When NiO (space group Fm-3m, cubic) is calculated with GGA-PBEsol (remark: not the ground state; doubtful), the Fermi-surface average of vF is 3.633 10⁵ m/s.

We ran GGA-PBE on the (11-20) surface plane of ordered Mg0.5Zn0.5O (space group R-3m, rhombohedral) (thickness t = 7.5 Å) and found that its electron affinity (EA) is 3.96 eV.

When a sheet of BN is calculated with r²SCAN, the electron affinity (EA) is 0.79 eV.

We ran GGA-PBEsol on the (010) surface of Al5P2As2Sb (space group Imm2) (8.1 Å film) and found that its electron affinity (EA) is 4.38 eV.

When the (001) surface of NiWO4 (space group P2/c) (4.9 Å film) is calculated with GGA-PBEsol, the largest on-site spin moment is 1.512 μ_B.

We ran HSEsol on a sheet of GeSb2Se4 (space group R3m, rhombohedral) (1-layer-thick film) and found that its computed smallest direct gap is 0.591 eV.

When the (001) surface plane of B27 TiSi (thickness t = 10.0 Å) is calculated with rev-vdW-DF2, the E_vac − EF is 4.13 eV.

When a Sr substitutional on Li in ZnLiSb (space group Pmmn, orthorhombic) (doped at 1 in 8, biaxially strained by +0.5% in the (100) plane) is calculated with GGA-PBE, the substitutional energy is -0.38 eV.

We ran GGA-PBEsol on the (0001) surface plane of Co2Fe (space group P-3m1, trigonal) (thickness t = 12.3 Å) and found that its density of states N(E) averaged over approximately EF ± 0.2 eV is 1.258 states/eV per atom, its spin polarization ratio near the Fermi energy is -73.27 % and its largest on-site spin moment is 2.527 μ_B.

When a neutral Bi-on-Nb antisite in Li2NbBiO6 (space group R3) (40-atom cell) is calculated with GGA-PBE, the computed energy gap between occupied and unoccupied states is 1.516 eV.

When WMoO6 (space group Imma) is calculated with r²SCAN (remark: doubtful: it includes the strain energy of another functional's geometry), the formation energy per atom is -2.16 eV/atom.

When the (010) surface plane of MoTaZr (space group Cmmm, orthorhombic) (thickness t = 13.9 Å) is calculated with EAM (force field), the surface energy is 1.78 J/m^2.